Calculated properties

AgPtLa2 (space group P21/m, #11)
functional: r²SCAN
elastic constant (C11): 79.3 GPa
elastic constant (C12): 66.9 GPa
elastic constant (C13): 51.8 GPa
elastic constant (C22): 90.6 GPa
elastic constant (C23): 62.3 GPa
elastic constant (C33): 77.6 GPa

ordered HgTe0.5Se0.5 (space group I-42d, #122)
functional: r2SCAN+rVV10
reflectance (450 nm): 32 %
reflectance (550 nm): 37 %
reflectance (633 nm): 39 %
reflectance (650 nm): 38 %

ordered Ge0.3125Si0.6875 (space group P1, #1)
functional: r²SCAN
electron mass (at 26° from a): 0.28 m_e
electron mass (at 47° from c): 0.28 m_e
electron mass (at 40° from b): 0.29 m_e

Au5MnSb (space group P4/mmm, #123)
functional: r²SCAN
states at the Fermi level: 0.40 per eV per atom

NiCu3 (space group Pmmn)
functional: r²SCAN
shear modulus: 61.5 GPa
Young's modulus: 166 GPa
Poisson ratio: 0.35
density: 9.28 g/cm³
hydrostatic bulk modulus: 179 GPa
universal anisotropy index: 0.45

GaYCa (space group Cmcm, #63)
functional: r²SCAN
net moment: 0.1 μB/atom

ErCoIn5 (space group P4/mmm)
functional: r²SCAN
states at the Fermi level per eV per atom of its element (Er 5d): 0.36
states at the Fermi level per eV per atom of its element (Co 3d): 0.69
states at the Fermi level per eV per atom of its element (In 5s): 0.035
states at the Fermi level per eV per atom of its element (In 5p): 0.18

ThP4O12 (space group P-1, #2)
functional: r²SCAN
energy of formation: -2.7 eV/atom

Ca2RuO4 (dicalcium ruthenate) (space group I4/mmm, #139)
functional: r²SCAN
bulk modulus: 161 GPa

LiLa2ReO6 (space group P21/c)
functional: r²SCAN
volume: 12 Å³/atom

Ag2PtCa5 (space group Pbam, #55)
functional: r²SCAN
interband ε2 (3 eV): 3.4
interband ε2 (5 eV): 3.0

Cr5PbS8 (space group C2/m, #12)
functional: r²SCAN
energy of formation: -1.0 eV/atom